Computed values

* InAl2Sb3 in P3m1, +1.5% uniaxial strain along [1-100]: PBE frequency of the lowest Γ-point optical mode (negative values denote imaginary frequencies) 36.53 1/cm
* SnSi2Ge3 in I-4m2, tetragonal, (001) biaxial strain, ε = +1.5%: r²SCAN frequency of the lowest Γ-point optical mode (negative values denote imaginary frequencies) 68.18 1/cm
* Sr4Sb2O in I4/mmm, tetragonal, lattice parameters set to Ba4Sb2O values: MACE-MPA-0+D3(BJ) (machine-learned potential) frequency of the lowest Γ-point optical mode (negative values denote imaginary frequencies) -34.76 1/cm
* rock-salt BaSe in Fm-3m, +1.5% biaxial strain in the (001) plane: PBEsol frequency of the lowest Γ-point optical mode (negative values denote imaginary frequencies) 94.80 1/cm, ε_∞ (isotropic average) 5.493; vs measured: unstrained BaSe (rock-salt, Fm-3m): electronic permittivity = 4.97
* magnesium indium oxide in Fd-3m, cubic, lattice parameters set to CdIn2O4 values: LDA frequency of the lowest Γ-point optical mode (negative values denote imaginary frequencies) 85.70 1/cm
* AgCuO in Cmme, orthorhombic: PET-OMAD-S (machine-learned potential) frequency of the lowest Γ-point optical mode (negative values denote imaginary frequencies) 20.65 1/cm
* RbScFeN2 in P-4m2, tetragonal: MACE-MPA-0 (machine-learned potential) (remark: not the ground state) frequency of the lowest Γ-point optical mode (negative values denote imaginary frequencies) 39.23 1/cm
* HgZnSe2 in P6_3mc, hexagonal: PBE frequency of the lowest Γ-point optical mode (negative values denote imaginary frequencies) 20.68 1/cm
* BaAl2SnO6 in Imm2, orthorhombic: SevenNet-0 (machine-learned potential) frequency of the lowest Γ-point optical mode (negative values denote imaginary frequencies) -109.1 1/cm
* AgCo2Ni in P4mm, tetragonal: EAM (force field) frequency of the lowest Γ-point optical mode (negative values denote imaginary frequencies) 97.84 1/cm
* 2H-silicon carbide in P6_3mc, hexagonal, under uniaxial strain of -2% in the [1-100] direction: PBE frequency of the lowest Γ-point optical mode (negative values denote imaginary frequencies) 254.9 1/cm, ε_∞ (isotropic average) 7.057; vs measured: unstrained SiC (2H, P63mc): electronic permittivity = 6.84 (along c)
* Pb2CdS3 in P-3m1, trigonal: MACE-MPA-0 (machine-learned potential) frequency of the lowest Γ-point optical mode (negative values denote imaginary frequencies) 40.60 1/cm
* InGaPSb in Pmm2, orthorhombic, (010) biaxial strain, ε = -0.8%: PET-MAD-S 1.6 (machine-learned potential) frequency of the lowest Γ-point optical mode (negative values denote imaginary frequencies) 61.60 1/cm
* SnMoS4 in P-6m2: PBE+D3(BJ) frequency of the lowest Γ-point optical mode (negative values denote imaginary frequencies) 36.88 1/cm
* KO4I in I4_1/a, tetragonal: MACE-MPA-0 (machine-learned potential) frequency of the lowest Γ-point optical mode (negative values denote imaginary frequencies) 66.85 1/cm
* wurtzite indium phosphide in P6_3mc, hexagonal, under uniaxial strain of +0.8% in the [1-100] direction: Vashishta (force field) frequency of the lowest Γ-point optical mode (negative values denote imaginary frequencies) 75.71 1/cm